First-principles data

Mg-Ti co-doped wurtzite AlN with 16.7% Mg and 16.7% Ti on the cation sites, (0001) film, -2% biaxial strain, Al32Mg8Ti8N48 SQS cell, homogeneous polarization switching via the h-BN-like structure by DFT (LDA) (remark: the same calculation in r2SCAN+rVV10 missed its lab check; real films switch at far lower fields) => forward intrinsic coercive field (maximum-slope estimate from the switching path) 33.4 MV/cm, backward-switching intrinsic Ec, from the steepest gradient of the energy–polarization path 32.5 MV/cm
polar orthorhombic (Pca21) Hf0.5Zr0.5O2 with Y on 3.12% of the cation sites and F on 1.56% of the anion sites, stress-free, one quasi-random Zr16Hf15YO63F cell, uniform polarization reversal with the polar and spacer layers swapping roles by DFT-PBEsol (remark: the same calculation in r2SCAN+rVV10 missed its lab check; another path to the same state is lower; real films switch at far lower fields) => forward intrinsic coercive field (maximum-slope estimate from the switching path) 16.3 MV/cm, backward-switching intrinsic Ec, from the steepest gradient of the energy–polarization path 14.2 MV/cm